Relaxed structures from a DFT study of Ba on Hf's site next to interstitial F in HfO2 (P21/c)

They can include metastable forms and reference structures, such as a clean host or a free molecule. Learned potentials proposed many of the starting structures, and made any amorphous part.

A periodic cell (BaFHf47O96, charge -1), relaxed in HSE06:
145
Lattice="-4.2463 10.3485 -5.2284 4.2463 10.3485 5.2284 11.134 -5.1742 -5.2284" pbc="T T T"
Hf 7.679 7.635 -9.035
O 6.127 6.385 -8.004
O 6.618 9.194 -7.811
O 6.664 3.886 -7.731
O 8.529 1.675 -7.047
O 3.391 6.908 -7.024
O 9.176 5.249 -6.949
Hf 5.084 2.78 -6.76
F 7.767 7.367 -6.781
Hf 5.126 7.998 -6.779
Hf -0.039 7.973 -6.738
Hf 7.311 0.201 -6.318
Hf 2.217 5.398 -6.315
Hf 7.179 5.354 -6.315
Hf 2.202 10.561 -6.302
Hf 7.329 10.619 -6.301
O 9.024 -0.887 -6.033
O 8.957 4.168 -6.01
O 3.948 4.324 -6.04
O -1.202 9.493 -6.014
O 3.932 9.468 -6.041
O 9.056 9.793 -6.006
O 10.887 -3.824 -5.356
O 10.902 1.259 -5.369
O 0.638 11.674 -5.363
O 5.747 1.34 -5.335
O 0.65 6.513 -5.338
O 5.708 6.505 -5.321
O 5.73 11.713 -5.341
O 10.91 11.723 -5.325
O 6.238 3.856 -5.126
O 11.107 6.265 -5.084
O 1.111 9.025 -5.095
O 6.246 9.028 -5.135
O 8.123 6.056 -4.506
O 2.993 11.226 -4.459
O 8.054 0.879 -4.431
O 2.938 6.022 -4.406
O -2.212 11.23 -4.323
O 8.008 11.248 -4.342
Hf 9.765 -0.179 -4.164
Hf 4.685 10.135 -4.154
Hf 4.648 4.957 -4.127
Hf 9.849 4.973 -4.058
Hf -0.482 10.103 -4.088
Hf 9.779 10.167 -4.149
Hf 9.779 15.28 -4.149
Hf 6.883 2.372 -3.698
Hf 12.044 2.367 -3.713
Hf 6.919 7.541 -3.724
Hf 12.06 7.542 -3.676
Hf 1.788 7.562 -3.706
Hf 1.804 12.723 -3.713
Hf 6.858 12.743 -3.688
Hf 12.039 12.696 -3.712
O -1.571 8.501 -3.459
O 8.635 8.615 -3.451
O 8.598 -1.712 -3.428
O 3.515 3.414 -3.446
O 8.605 3.455 -3.449
O 3.508 8.632 -3.423
O 3.559 13.776 -3.436
O 8.597 13.803 -3.412
O 10.428 1.321 -2.765
O 0.468 11.409 -2.82
O 5.327 1.245 -2.73
O 0.229 6.387 -2.728
O 5.335 6.421 -2.73
O 10.426 6.44 -2.656
O 5.324 11.589 -2.718
O 10.446 11.605 -2.715
O 5.317 16.779 -2.711
O 0.819 14.354 -2.645
O 5.786 -1.262 -2.478
O 0.711 3.906 -2.511
O 5.815 3.917 -2.528
O 10.923 3.952 -2.495
O 0.708 8.987 -2.46
O 5.826 9.079 -2.512
O 5.821 14.286 -2.489
O 10.915 9.074 -2.445
O 2.511 1.732 -1.773
O 7.63 1.719 -1.824
O 12.709 1.821 -1.796
O 2.533 6.893 -1.825
O 7.642 6.879 -1.845
O 12.779 6.878 -1.81
O 2.56 12.071 -1.793
O 7.607 12.09 -1.772
O 2.5 17.223 -1.806
Hf -0.895 2.814 -1.552
Hf -0.816 7.838 -1.571
Hf 4.253 2.785 -1.53
Hf 9.349 2.803 -1.54
Hf 4.267 7.953 -1.534
Hf 9.357 7.975 -1.518
Ba -1.001 12.946 -1.459
Hf 4.249 13.146 -1.519
Hf 1.335 0.22 -1.06
Hf 1.39 5.37 -1.106
Hf 6.457 5.377 -1.094
Hf 11.577 5.4 -1.059
Hf 1.42 10.525 -1.073
Hf 6.461 10.552 -1.084
Hf 1.299 15.691 -1.091
O 3.124 4.358 -0.888
O 8.187 4.317 -0.82
O 13.305 4.323 -0.805
O 3.095 9.438 -0.79
O 8.183 9.483 -0.805
O 3.069 14.654 -0.817
O 4.899 6.496 -0.111
O 10.001 6.523 -0.086
O 4.925 11.676 -0.109
O 0.196 3.847 0.049
O 5.388 3.82 0.052
O 10.488 3.86 0.111
O 0.169 8.925 0.095
O 5.4 8.996 0.112
O 10.478 9.023 0.143
O 5.38 14.186 0.112
O 0.244 19.383 0.125
O 0.336 14.278 0.266
O 7.204 6.044 0.793
O 12.307 6.044 0.813
O 2.091 6.075 0.777
O 7.194 11.19 0.829
O 2.248 11.293 0.788
O 2.1 16.391 0.791
Hf 3.81 4.929 1.078
Hf 8.918 4.967 1.091
Hf 3.841 10.133 1.103
Hf 8.908 10.122 1.103
Hf 3.797 15.301 1.059
Hf 6.011 7.523 1.544
Hf 11.133 7.552 1.546
Hf 6.026 12.715 1.534
O 2.477 3.5 1.553
O 7.732 8.618 1.824
O 2.61 8.662 1.81
O 2.646 13.813 1.821
O 4.4 6.455 2.507
O 4.476 11.598 2.52
O 4.941 9.097 2.747
Hf 3.352 7.982 3.699

A periodic cell (BaFHf47O96, charge -3), relaxed in HSE06:
145
Lattice="-4.2463 10.3485 -5.2284 4.2463 10.3485 5.2284 11.134 -5.1742 -5.2284" pbc="T T T"
Hf 7.747 7.574 -8.91
O 6.2 6.444 -7.941
O 6.694 3.919 -7.742
O 6.68 9.095 -7.725
O 8.546 6.876 -7.058
O 8.476 1.73 -7.024
O 3.347 6.933 -6.963
Hf 5.147 2.771 -6.781
Hf -0.041 7.988 -6.785
Hf 5.076 7.991 -6.657
Hf 7.342 0.203 -6.318
Hf 2.223 5.334 -6.325
Hf 7.369 5.378 -6.328
Hf 7.338 10.554 -6.307
O 4.014 4.289 -6.15
O 9.091 9.491 -6.056
O 3.95 9.631 -6.131
O 9.052 -0.874 -6
O 9.045 4.275 -6.001
O -1.366 9.388 -6.007
O 0.527 6.395 -5.521
O 5.768 1.3 -5.355
O 5.851 6.418 -5.376
O 10.943 6.479 -5.381
O 0.928 9.261 -5.36
O 10.862 -3.825 -5.324
O 10.885 1.341 -5.279
O 5.788 11.718 -5.331
O 10.905 11.665 -5.329
O 6.369 9.065 -5.152
O 6.281 3.794 -5.139
F 4.395 7.987 -4.467
O 2.962 11.32 -4.528
O 8.074 0.856 -4.411
O 2.912 5.642 -4.449
O 8.116 6.069 -4.441
O 8.093 11.21 -4.416
O -2.211 11.252 -4.436
Hf 4.692 4.919 -4.176
Hf 9.811 4.966 -4.152
Hf 9.793 10.112 -4.153
Hf -0.518 10.171 -4.15
Hf 9.799 -0.216 -4.114
Hf 4.644 10.136 -4.134
Hf 9.793 15.318 -4.114
Ba 1.953 7.721 -3.815
Hf 6.915 2.381 -3.71
Hf 12.02 2.382 -3.663
Hf 6.847 7.543 -3.717
Hf 12.057 7.562 -3.705
Hf 1.767 12.743 -3.736
Hf 6.906 12.716 -3.711
Hf 12.029 12.713 -3.705
O 3.56 3.334 -3.463
O 8.646 13.768 -3.453
O 8.633 -1.737 -3.385
O 8.634 3.47 -3.421
O -1.672 8.631 -3.422
O 8.627 8.612 -3.436
O -1.651 13.818 -3.41
O 3.483 13.85 -3.394
O 5.337 1.242 -2.754
O 10.489 6.442 -2.753
O 3.41 9.448 -2.758
O 0.192 11.699 -2.8
O 5.345 16.787 -2.793
O 10.446 1.261 -2.702
O 5.326 6.39 -2.704
O 5.361 11.605 -2.734
O 10.453 11.581 -2.742
O 5.814 -1.262 -2.572
O 0.068 6.343 -2.599
O 0.738 3.897 -2.508
O 5.816 3.904 -2.5
O 10.92 3.936 -2.468
O 5.902 9.046 -2.485
O 10.938 9.094 -2.508
O 5.807 14.243 -2.508
O 0.672 14.302 -2.507
O 0.455 9.27 -2.409
O 2.523 1.679 -1.823
O 12.751 1.741 -1.754
O 7.63 1.792 -1.839
O 7.663 6.862 -1.846
O 12.783 6.905 -1.798
O 7.659 12.046 -1.819
O 2.514 12.054 -1.835
O 2.497 17.204 -1.85
O 2.639 6.831 -1.595
Hf 9.357 7.962 -1.56
Hf -0.874 2.836 -1.526
Hf 4.218 2.822 -1.536
Hf 9.356 2.819 -1.516
Hf -0.894 7.963 -1.516
Hf -0.869 13.136 -1.549
Hf 4.219 13.137 -1.525
Hf 4.214 8.079 -1.44
Hf 1.298 0.224 -1.078
Hf 6.43 0.272 -1.143
Hf 1.334 5.436 -1.081
Hf 6.444 5.406 -1.091
Hf 11.596 5.404 -1.082
Hf 1.403 10.531 -1.089
Hf 6.467 10.559 -1.107
Hf 1.339 15.729 -1.075
O 3.034 4.269 -0.776
O 8.176 4.313 -0.797
O 13.301 4.331 -0.765
O 8.185 9.455 -0.81
O 3.003 14.588 -0.774
O 2.891 9.285 -0.45
O 4.858 1.424 -0.134
O 4.919 6.519 -0.056
O 10.027 6.51 -0.149
O 4.87 11.634 -0.122
O 0.229 3.853 0.118
O 5.378 3.896 0.116
O 10.498 3.864 0.125
O 5.351 9.041 0.133
O 10.502 9.003 0.089
O 5.34 14.122 0.087
O 0.241 14.173 0.112
O 0.203 19.366 0.131
O 0.225 9.004 0.165
O 12.309 6.035 0.842
O 7.236 6.092 0.779
O 7.197 11.193 0.781
O 2.117 11.285 0.818
O 2.084 16.397 0.798
O 2.043 6.029 0.883
Hf 3.778 4.973 1.097
Hf 8.925 4.971 1.081
Hf 8.929 10.122 1.063
Hf 3.84 15.347 1.09
Hf 3.777 10.123 1.167
Hf 6.003 7.531 1.535
Hf 11.149 7.564 1.531
Hf 6.029 12.705 1.519
O 7.709 8.657 1.814
O 2.617 13.858 1.848
O 2.552 8.687 1.962
O 4.413 6.451 2.517
O 4.441 11.628 2.526
O 4.903 9.094 2.742
Hf 3.335 7.979 3.748

A periodic cell (BaFHf47O96, charge -1), relaxed in DD-r2SCAN (22% exact exchange):
145
Lattice="-4.2408 10.328 -5.2028 4.2408 10.328 5.2028 11.0645 -5.164 -5.2028" pbc="T T T"
Hf 7.609 7.623 -8.995
O 6.067 6.369 -7.963
O 6.572 9.179 -7.78
O 6.61 3.88 -7.698
O 8.449 1.693 -6.995
O 3.34 6.916 -6.972
O 9.112 5.241 -6.939
Hf 5.036 2.772 -6.726
F 7.68 7.359 -6.728
Hf -0.06 7.956 -6.704
Hf 5.084 7.979 -6.746
Hf 7.252 0.199 -6.288
Hf 7.12 5.341 -6.287
Hf 2.184 5.386 -6.286
Hf 2.168 10.539 -6.271
Hf 7.269 10.597 -6.274
O 8.972 -0.863 -6.023
O 8.897 4.169 -5.987
O 3.923 4.338 -6.03
O -1.205 9.494 -6.001
O 3.908 9.471 -6.033
O 9.01 9.808 -6.002
O 10.806 -3.813 -5.327
O 5.693 1.34 -5.304
O 10.824 1.264 -5.337
O 0.623 6.505 -5.308
O 5.654 6.492 -5.291
O 0.609 11.654 -5.33
O 5.678 11.693 -5.311
O 10.833 11.705 -5.293
O 6.192 3.846 -5.104
O 11.027 6.255 -5.063
O 1.092 9.009 -5.074
O 6.203 9.009 -5.116
O 8.061 6.036 -4.481
O 7.982 0.856 -4.39
O 2.891 5.988 -4.365
O 2.95 11.186 -4.421
O -2.23 11.196 -4.294
O 7.933 11.196 -4.299
Hf 9.704 -0.174 -4.144
Hf 4.609 4.95 -4.105
Hf -0.497 10.09 -4.065
Hf 4.648 10.119 -4.134
Hf 9.717 10.153 -4.13
Hf 9.716 15.253 -4.131
Hf 9.785 4.964 -4.039
Hf 6.833 2.371 -3.681
Hf 11.969 2.368 -3.694
Hf 6.869 7.531 -3.709
Hf 11.985 7.53 -3.661
Hf 1.763 7.551 -3.689
Hf 1.779 12.703 -3.694
Hf 6.809 12.72 -3.672
Hf 11.965 12.677 -3.694
O -1.568 8.473 -3.457
O 8.595 8.578 -3.458
O 8.563 -1.732 -3.432
O 3.5 3.384 -3.45
O 8.56 3.431 -3.448
O 3.492 8.595 -3.427
O 3.541 13.732 -3.437
O 8.557 13.752 -3.417
O 0.451 11.388 -2.803
O 5.283 1.241 -2.711
O 10.359 1.316 -2.746
O 0.211 6.374 -2.711
O 5.293 6.407 -2.713
O 5.28 11.566 -2.701
O 10.376 11.58 -2.698
O 5.275 16.746 -2.693
O 10.359 6.425 -2.641
O 0.807 14.329 -2.634
O 5.755 -1.257 -2.471
O 0.703 3.902 -2.506
O 5.781 3.912 -2.518
O 10.865 3.946 -2.489
O 0.695 8.974 -2.453
O 5.793 9.064 -2.507
O 5.788 14.262 -2.484
O 10.855 9.059 -2.441
O 7.569 1.738 -1.797
O 12.619 1.845 -1.767
O 2.496 6.904 -1.797
O 7.584 6.884 -1.824
O 12.692 6.888 -1.784
O 2.523 12.07 -1.765
O 2.467 17.209 -1.781
O 2.475 1.751 -1.75
O 7.544 12.089 -1.745
Hf -0.822 7.824 -1.561
Hf -0.898 2.807 -1.547
Hf 4.223 2.777 -1.52
Hf 9.296 2.797 -1.531
Hf 4.24 7.936 -1.527
Hf 9.306 7.958 -1.512
Hf 4.221 13.119 -1.512
Ba -1.021 12.92 -1.449
Hf 1.32 0.218 -1.058
Hf 1.375 5.358 -1.103
Hf 6.418 5.365 -1.09
Hf 11.512 5.388 -1.056
Hf 1.403 10.503 -1.07
Hf 6.421 10.529 -1.082
Hf 1.285 15.658 -1.086
O 3.12 4.375 -0.907
O 8.155 4.331 -0.834
O 13.25 4.339 -0.823
O 3.092 9.445 -0.807
O 8.152 9.486 -0.822
O 3.063 14.648 -0.831
O 4.865 6.486 -0.106
O 9.943 6.514 -0.083
O 4.89 11.656 -0.105
O 0.197 3.84 0.041
O 5.364 3.812 0.05
O 10.439 3.85 0.105
O 0.175 8.911 0.089
O 5.379 8.976 0.104
O 10.43 9.004 0.136
O 5.358 14.157 0.104
O 0.245 19.345 0.118
O 0.337 14.249 0.257
O 2.066 6.043 0.791
O 7.155 6.016 0.804
O 12.231 6.011 0.827
O 7.142 11.147 0.841
O 2.221 11.247 0.805
O 2.076 16.343 0.806
Hf 3.793 4.925 1.073
Hf 8.877 4.962 1.086
Hf 3.826 10.115 1.096
Hf 8.866 10.106 1.098
Hf 3.78 15.276 1.054
O 2.482 3.472 1.516
Hf 5.982 7.513 1.536
Hf 11.079 7.542 1.538
Hf 5.996 12.693 1.522
O 2.615 8.622 1.781
O 7.711 8.583 1.798
O 2.648 13.766 1.792
O 4.378 6.441 2.5
O 4.452 11.575 2.511
O 4.928 9.082 2.727
Hf 3.343 7.964 3.681

A periodic cell (BaFHf47O96, charge -3), relaxed in DD-r2SCAN (22% exact exchange):
145
Lattice="-4.2408 10.328 -5.2028 4.2408 10.328 5.2028 11.0645 -5.164 -5.2028" pbc="T T T"
Hf 7.686 7.56 -8.87
O 6.142 6.429 -7.898
O 6.648 3.911 -7.712
O 6.632 9.077 -7.695
O 8.405 1.742 -6.976
O 8.472 6.879 -7.007
O 3.298 6.938 -6.911
Hf -0.056 7.967 -6.755
Hf 5.105 2.762 -6.749
Hf 5.039 7.967 -6.627
Hf 7.289 0.197 -6.292
Hf 2.196 5.319 -6.3
Hf 7.316 5.36 -6.3
Hf 7.287 10.528 -6.281
O 3.997 4.308 -6.147
O 3.927 9.615 -6.112
O 9.006 -0.856 -5.989
O 8.999 4.282 -5.993
O -1.363 9.386 -6
O 9.046 9.49 -6.047
O 0.505 6.38 -5.492
O 10.875 6.46 -5.357
O 10.788 -3.816 -5.294
O 5.721 1.298 -5.327
O 10.813 1.335 -5.254
O 5.804 6.404 -5.347
O 0.915 9.239 -5.34
O 10.833 11.639 -5.299
O 5.741 11.692 -5.304
O 6.243 3.783 -5.123
O 6.332 9.04 -5.136
O 2.931 11.287 -4.505
O 8.009 0.831 -4.375
O 2.876 5.606 -4.415
O 8.052 6.032 -4.402
F 4.373 7.978 -4.435
O -2.226 11.207 -4.398
O 8.028 11.162 -4.377
Hf 4.662 4.911 -4.158
Hf 9.744 -0.214 -4.097
Hf 9.758 4.956 -4.138
Hf 4.614 10.12 -4.115
Hf 9.737 10.091 -4.135
Hf -0.522 10.151 -4.133
Hf 9.737 15.29 -4.094
Ba 1.946 7.705 -3.808
Hf 6.872 2.377 -3.698
Hf 6.804 7.529 -3.704
Hf 11.989 7.544 -3.693
Hf 1.748 12.718 -3.722
Hf 6.864 12.692 -3.698
Hf 11.962 12.687 -3.69
Hf 11.954 2.379 -3.649
O 3.553 3.303 -3.471
O 8.614 13.715 -3.459
O 8.596 -1.755 -3.386
O 8.601 3.438 -3.428
O -1.656 8.591 -3.427
O 8.589 8.572 -3.441
O -1.637 13.768 -3.413
O 3.472 13.803 -3.397
O 0.182 11.671 -2.787
O 5.309 16.751 -2.778
O 5.3 1.236 -2.739
O 10.386 1.255 -2.688
O 5.281 6.378 -2.689
O 10.426 6.425 -2.739
O 3.381 9.445 -2.735
O 5.326 11.581 -2.72
O 10.391 11.554 -2.725
O 5.787 -1.259 -2.568
O 0.059 6.325 -2.589
O 0.735 3.888 -2.505
O 5.789 3.899 -2.499
O 10.869 3.929 -2.465
O 5.868 9.032 -2.484
O 10.885 9.075 -2.504
O 5.781 14.217 -2.507
O 0.671 14.271 -2.504
O 0.452 9.249 -2.405
O 2.496 1.693 -1.802
O 7.579 1.803 -1.821
O 7.605 6.867 -1.822
O 12.704 6.907 -1.774
O 2.492 12.039 -1.818
O 7.604 12.046 -1.792
O 2.471 17.183 -1.828
O 12.669 1.758 -1.724
O 2.608 6.831 -1.573
Hf 9.311 7.941 -1.556
Hf -0.871 2.825 -1.521
Hf 4.198 2.81 -1.534
Hf 9.311 2.807 -1.513
Hf -0.888 7.942 -1.512
Hf -0.863 13.101 -1.543
Hf 4.2 13.104 -1.523
Hf 4.193 8.056 -1.435
Hf 1.288 0.22 -1.074
Hf 6.4 0.267 -1.144
Hf 1.324 5.417 -1.08
Hf 6.409 5.39 -1.09
Hf 11.537 5.387 -1.08
Hf 1.409 10.495 -1.092
Hf 6.433 10.533 -1.104
Hf 1.33 15.69 -1.074
O 3.032 4.275 -0.792
O 8.15 4.321 -0.815
O 13.252 4.343 -0.779
O 8.16 9.455 -0.829
O 2.999 14.569 -0.789
O 2.884 9.26 -0.442
O 4.829 1.417 -0.135
O 4.89 6.505 -0.055
O 9.974 6.497 -0.147
O 4.84 11.607 -0.12
O 0.238 3.841 0.11
O 5.36 3.881 0.105
O 10.456 3.85 0.114
O 5.338 9.017 0.124
O 10.458 8.98 0.08
O 0.248 14.138 0.103
O 5.323 14.087 0.075
O 0.212 19.323 0.125
O 0.234 8.979 0.155
O 7.192 6.057 0.788
O 7.152 11.147 0.792
O 2.102 11.241 0.827
O 2.065 16.342 0.807
O 2.025 5.995 0.894
O 12.237 5.998 0.856
Hf 3.766 4.962 1.089
Hf 8.889 4.962 1.072
Hf 8.892 10.103 1.055
Hf 3.829 15.315 1.08
Hf 3.769 10.1 1.164
Hf 5.979 7.516 1.526
Hf 11.1 7.55 1.52
Hf 6.006 12.68 1.507
O 7.693 8.616 1.784
O 2.623 13.81 1.822
O 2.56 8.649 1.945
O 4.394 6.432 2.508
O 4.425 11.601 2.517
O 4.897 9.073 2.724
Hf 3.333 7.957 3.733

A periodic cell (BaFHf47O96, charge -1), relaxed in r2SCAN:
145
Lattice="-4.2421 10.3633 -5.2226 4.2421 10.3633 5.2226 11.0983 -5.1817 -5.2226" pbc="T T T"
Hf 7.637 7.646 -9.031
O 6.091 6.389 -7.996
O 6.602 9.214 -7.809
O 6.639 3.891 -7.726
O 8.481 1.698 -7.02
O 9.137 5.266 -6.979
O 3.361 6.939 -6.997
Hf 5.059 2.786 -6.75
Hf 5.111 8.01 -6.77
F 7.703 7.389 -6.745
Hf -0.049 7.989 -6.728
Hf 7.276 0.204 -6.314
Hf 2.197 5.41 -6.311
Hf 7.144 5.36 -6.312
Hf 2.183 10.58 -6.297
Hf 7.294 10.638 -6.299
O 3.938 4.353 -6.055
O 3.926 9.503 -6.059
O 9.001 -0.866 -6.049
O 8.924 4.177 -6.002
O -1.2 9.527 -6.025
O 9.038 9.841 -6.024
O 10.853 1.266 -5.36
O 0.617 11.696 -5.353
O 10.836 -3.826 -5.35
O 5.711 1.346 -5.327
O 0.629 6.529 -5.33
O 5.67 6.516 -5.312
O 5.695 11.735 -5.333
O 10.863 11.746 -5.315
O 6.217 3.859 -5.122
O 11.06 6.273 -5.084
O 1.106 9.041 -5.091
O 6.229 9.041 -5.133
O 8.087 6.056 -4.493
O 8.008 0.857 -4.404
O 2.906 6.009 -4.38
O 2.967 11.224 -4.436
O -2.225 11.238 -4.308
O 7.961 11.236 -4.314
Hf 9.733 -0.178 -4.159
Hf 4.627 4.963 -4.12
Hf 9.817 4.977 -4.052
Hf -0.493 10.119 -4.08
Hf 4.668 10.148 -4.149
Hf 9.746 10.183 -4.143
Hf 9.746 15.299 -4.145
Hf 6.853 2.375 -3.697
Hf 12.003 2.37 -3.71
Hf 1.772 7.574 -3.705
Hf 6.889 7.551 -3.725
Hf 12.018 7.552 -3.677
Hf 1.788 12.742 -3.712
Hf 11.996 12.716 -3.709
Hf 6.827 12.759 -3.688
O 3.511 3.396 -3.465
O 8.584 3.442 -3.466
O -1.568 8.5 -3.472
O 8.618 8.609 -3.473
O 3.554 13.78 -3.452
O 8.588 -1.739 -3.448
O 3.504 8.624 -3.443
O 8.579 13.8 -3.431
O 10.384 1.322 -2.76
O 0.456 11.427 -2.816
O 5.296 1.245 -2.724
O 0.213 6.396 -2.723
O 5.305 6.429 -2.725
O 10.383 6.449 -2.653
O 5.292 11.605 -2.713
O 10.4 11.619 -2.71
O 5.288 16.803 -2.705
O 0.817 14.378 -2.642
O 5.775 -1.261 -2.478
O 0.713 3.916 -2.514
O 5.802 3.926 -2.527
O 10.898 3.961 -2.496
O 0.703 9.005 -2.46
O 5.814 9.096 -2.514
O 5.81 14.312 -2.492
O 10.888 9.091 -2.449
O 7.591 1.745 -1.802
O 2.487 1.756 -1.755
O 12.654 1.852 -1.772
O 2.508 6.928 -1.803
O 7.605 6.909 -1.828
O 12.726 6.912 -1.789
O 2.533 12.113 -1.769
O 7.566 12.129 -1.75
O 2.477 17.268 -1.785
Hf -0.896 2.822 -1.552
Hf -0.818 7.853 -1.565
Hf 4.238 2.79 -1.526
Hf 9.323 2.811 -1.536
Hf 4.256 7.967 -1.531
Hf 9.331 7.99 -1.516
Ba -1.02 12.966 -1.455
Hf 4.236 13.169 -1.516
Hf 1.323 0.225 -1.063
Hf 1.381 5.382 -1.11
Hf 6.433 5.388 -1.096
Hf 11.539 5.412 -1.062
Hf 1.41 10.542 -1.076
Hf 6.435 10.569 -1.088
Hf 1.287 15.715 -1.092
O 3.125 4.387 -0.911
O 8.173 4.346 -0.84
O 13.281 4.354 -0.828
O 3.101 9.477 -0.813
O 8.17 9.519 -0.827
O 3.069 14.699 -0.837
O 4.872 6.508 -0.108
O 9.962 6.538 -0.085
O 4.898 11.696 -0.108
O 0.201 3.853 0.042
O 5.38 3.826 0.051
O 10.467 3.864 0.106
O 0.179 8.939 0.092
O 5.396 9.006 0.107
O 10.457 9.034 0.139
O 5.373 14.205 0.106
O 0.25 19.411 0.121
O 0.34 14.296 0.26
O 7.172 6.036 0.81
O 12.259 6.032 0.832
O 2.071 6.064 0.794
O 7.159 11.185 0.846
O 2.228 11.286 0.81
O 2.081 16.397 0.812
Hf 3.802 4.937 1.078
Hf 8.898 4.975 1.091
Hf 3.835 10.145 1.102
Hf 8.886 10.136 1.104
Hf 3.789 15.323 1.059
O 2.483 3.486 1.523
Hf 5.991 7.533 1.541
Hf 11.102 7.563 1.542
Hf 6.006 12.733 1.526
O 7.723 8.613 1.804
O 2.618 8.652 1.786
O 2.651 13.812 1.796
O 4.379 6.462 2.508
O 4.456 11.614 2.519
O 4.939 9.114 2.74
Hf 3.348 7.997 3.697

A periodic cell (BaFHf47O96, charge -3), relaxed in r2SCAN:
145
Lattice="-4.2421 10.3633 -5.2226 4.2421 10.3633 5.2226 11.0983 -5.1817 -5.2226" pbc="T T T"
Hf 7.715 7.581 -8.906
O 6.165 6.45 -7.931
O 6.681 3.925 -7.74
O 6.664 9.108 -7.724
O 8.436 1.749 -7
O 8.504 6.905 -7.031
O 3.319 6.96 -6.938
Hf 5.131 2.775 -6.774
Hf -0.044 7.998 -6.779
Hf 5.062 7.998 -6.654
Hf 7.314 0.203 -6.317
Hf 2.211 5.341 -6.326
Hf 7.342 5.383 -6.327
Hf 7.311 10.568 -6.306
O 4.013 4.32 -6.172
O 9.075 9.524 -6.073
O 3.948 9.654 -6.145
O 9.035 -0.857 -6.016
O 9.028 4.297 -6.018
O -1.357 9.419 -6.026
O 0.512 6.403 -5.514
O 5.824 6.424 -5.37
O 10.903 6.484 -5.378
O 0.928 9.273 -5.358
O 10.818 -3.828 -5.316
O 5.739 1.302 -5.349
O 10.843 1.34 -5.274
O 5.76 11.734 -5.327
O 10.863 11.68 -5.321
O 6.361 9.07 -5.154
O 6.27 3.794 -5.141
F 4.384 8.004 -4.465
O 2.947 11.325 -4.52
O 8.036 0.834 -4.389
O 2.893 5.626 -4.432
O 8.078 6.052 -4.415
O -2.223 11.244 -4.412
O 8.055 11.199 -4.391
Hf 4.682 4.923 -4.173
Hf 9.773 -0.221 -4.111
Hf 9.787 4.968 -4.149
Hf 9.767 10.122 -4.149
Hf -0.516 10.182 -4.146
Hf 4.634 10.152 -4.133
Hf 9.768 15.337 -4.109
Ba 1.952 7.727 -3.818
Hf 6.892 2.38 -3.713
Hf 11.984 2.38 -3.662
Hf 6.823 7.55 -3.72
Hf 12.019 7.567 -3.706
Hf 6.885 12.731 -3.714
Hf 11.994 12.726 -3.706
Hf 1.757 12.756 -3.739
O 3.564 3.314 -3.485
O 8.614 8.6 -3.457
O 8.638 13.763 -3.474
O 8.62 -1.763 -3.404
O 8.624 3.449 -3.443
O -1.653 8.618 -3.443
O -1.636 13.814 -3.429
O 3.484 13.849 -3.413
O 5.313 1.238 -2.751
O 3.397 9.472 -2.754
O 0.184 11.71 -2.798
O 5.322 16.806 -2.789
O 10.409 1.257 -2.699
O 5.292 6.401 -2.702
O 10.45 6.447 -2.75
O 5.341 11.62 -2.734
O 10.415 11.593 -2.738
O 5.809 -1.265 -2.574
O 0.058 6.346 -2.599
O 0.745 3.903 -2.513
O 5.809 3.913 -2.506
O 10.901 3.943 -2.472
O 5.892 9.062 -2.492
O 10.917 9.107 -2.511
O 0.681 14.32 -2.511
O 5.802 14.265 -2.513
O 0.459 9.281 -2.41
O 2.505 1.7 -1.805
O 7.599 1.813 -1.824
O 7.627 6.891 -1.826
O 12.736 6.934 -1.777
O 2.503 12.077 -1.823
O 7.627 12.086 -1.797
O 2.479 17.244 -1.831
O 12.702 1.765 -1.727
O 2.617 6.857 -1.572
Hf 9.336 7.972 -1.56
Hf -0.869 2.84 -1.526
Hf 4.211 2.826 -1.538
Hf 9.336 2.823 -1.517
Hf -0.887 7.972 -1.513
Hf -0.862 13.152 -1.547
Hf 4.214 13.153 -1.527
Hf 4.208 8.091 -1.438
Hf 6.415 0.27 -1.15
Hf 1.292 0.225 -1.081
Hf 1.327 5.441 -1.083
Hf 6.423 5.412 -1.095
Hf 11.564 5.411 -1.086
Hf 1.405 10.542 -1.093
Hf 6.449 10.574 -1.111
Hf 1.332 15.748 -1.079
O 3.039 4.291 -0.797
O 8.169 4.338 -0.82
O 13.283 4.36 -0.787
O 8.179 9.487 -0.834
O 3.006 14.62 -0.796
O 2.891 9.302 -0.453
O 4.836 1.424 -0.136
O 4.898 6.526 -0.056
O 9.994 6.52 -0.149
O 4.849 11.647 -0.123
O 0.242 3.854 0.112
O 5.377 3.894 0.108
O 10.484 3.864 0.118
O 5.353 9.047 0.127
O 10.486 9.01 0.083
O 5.338 14.134 0.078
O 0.251 14.186 0.105
O 0.216 19.389 0.127
O 0.236 9.008 0.16
O 7.208 6.076 0.794
O 7.169 11.184 0.798
O 2.103 11.278 0.837
O 2.07 16.397 0.813
O 2.03 6.014 0.902
O 12.267 6.018 0.861
Hf 3.775 4.975 1.096
Hf 8.91 4.973 1.078
Hf 8.913 10.132 1.061
Hf 3.838 15.363 1.087
Hf 3.777 10.131 1.169
Hf 5.989 7.536 1.53
Hf 11.121 7.57 1.523
Hf 6.016 12.718 1.511
O 7.707 8.644 1.789
O 2.625 13.857 1.826
O 2.563 8.673 1.944
O 4.397 6.453 2.516
O 4.426 11.642 2.524
O 4.908 9.106 2.735
Hf 3.336 7.989 3.748
